Computed values

- (110)-oriented triclinic Fe13Si2 surface [P-1, #2]: r²SCAN surface energy per unit area 2.47 J m⁻²
- (031)-oriented triclinic Al11Mn4 surface [P-1, #2]: r²SCAN surface energy per unit area 1.54 J m⁻²
- (100)-oriented cubic Sc4C3 surface [I-43d, #220]: r2SCAN+rVV10 surface energy per unit area 2.10 J m⁻²
- (111)-oriented cubic GaAuPdSc surface [F-43m, #216]: r²SCAN surface energy per unit area 1.24 J m⁻²